## FeNiB$_{2}$ (Pmc2$_{1}$)
LAK results
remark: doubtful
density of states within about 0.2 eV of the Fermi level: 0.140 states/eV per atom

## potassium hexachlorotantalate(IV) (Fm-3m)
DFT-PBEsol results
density of states within about 0.2 eV of the Fermi level: 0.783 states/eV per atom

## Hf$_{2}$CN (R-3m)
DFT-PBE results
density of states within about 0.2 eV of the Fermi level: 0.226 states/eV per atom
mean Fermi velocity: 8.951 10⁵ m/s

## SnWSe$_{4}$ (P2/m), under 3 GPa pressure
optB88-vdW results
density of states within about 0.2 eV of the Fermi level: 0.359 states/eV per atom

## Al$_{2}$Cd (I4/mmm)
DFT (LDA) results
remark: doubtful
density of states within about 0.2 eV of the Fermi level: 0.376 states/eV per atom

## Au$_{4}$MnO$_{4}$ (I-42m), -0.75% strain applied along the [001] axis
DFT-PBE results
density of states within about 0.2 eV of the Fermi level: 0.413 states/eV per atom
spin polarisation near the Fermi level: 58.32 %
largest spin moment on one atom: 0.618 μB
energy relative to the unstrained cell: 0.230 meV/atom
uniaxial stress, positive in tension: -0.411 GPa

## WMoN$_{2}$ (P-6m2), -2% equibiaxial strain in (0001)
DFT-PBE results
density of states within about 0.2 eV of the Fermi level: 0.553 states/eV per atom
mean Fermi velocity: 6.266 10⁵ m/s
energy relative to the unstrained cell: 17.49 meV/atom
mean in-plane stress, positive in tension: -14.05 GPa

## WCo$_{2}$ (P-3m1)
DFT (LDA) results
density of states within about 0.2 eV of the Fermi level: 1.321 states/eV per atom
mean Fermi velocity: 2.468 10⁵ m/s
spin polarisation near the Fermi level: -19.29 %
largest spin moment on one atom: 0.171 μB